First-principles data

One impact of a neutral 5 eV F atom on fluorine-terminated silicon (100) in the 2×1 reconstruction (one F at each end of every dimer) (incident along the normal, on a line that passes 1.31 Å from Si 2.5 Å below the top and 0.63 Å from Si 3.9 Å below the top, slab at 0 K, depths below the host's highest atom, negative above it) was studied in r²SCAN molecular dynamics (remark: one trajectory, not a mean), where its kinetic energy of the slab (at 1.2 fs) equals 0.00 eV, its kinetic energy of the slab (at 9.9 fs) equals 0.01 eV, its kinetic energy of the slab (at 18.5 fs) equals 0.01 eV, its kinetic energy of the slab (at 27 fs) equals 0.05 eV, its kinetic energy of the slab (at 35.4 fs) equals 0.14 eV and its kinetic energy of the slab (at 43.3 fs) equals 0.28 eV.